Simulation summary

r2SCAN run on Hf3Pd2PtAl3 [P-6] finished: plasma frequency = 2.01 eV, rms Fermi velocity = 2.30 ×10⁵ m/s, resistivity times mean free path = 33.2 ×10⁻¹⁶ Ω m², lowest plasma frequency = 1.45 eV, highest plasma frequency = 2.81 eV, resistivity times mean free path along best axis = 20.2 ×10⁻¹⁶ Ω m²
r2SCAN+rVV10 run on Sc6SnSb5 [C2/m] finished: plasma frequency = 2.95 eV, rms Fermi velocity = 6.19 ×10⁵ m/s, resistivity times mean free path = 36.7 ×10⁻¹⁶ Ω m², lowest plasma frequency = 2.92 eV, highest plasma frequency = 2.98 eV, resistivity times mean free path along best axis = 36.0 ×10⁻¹⁶ Ω m²
r2SCAN run on Pt2CuGe [Fmmm] finished: plasma frequency = 4.88 eV, rms Fermi velocity = 7.11 ×10⁵ m/s, resistivity times mean free path = 15.5 ×10⁻¹⁶ Ω m², lowest plasma frequency = 4.37 eV, highest plasma frequency = 5.64 eV, resistivity times mean free path along best axis = 11.7 ×10⁻¹⁶ Ω m²
r2SCAN run on Sc2Ni6C [Fm-3m] finished: plasma frequency = 2.45 eV, rms Fermi velocity = 1.77 ×10⁵ m/s, resistivity times mean free path = 24.8 ×10⁻¹⁶ Ω m²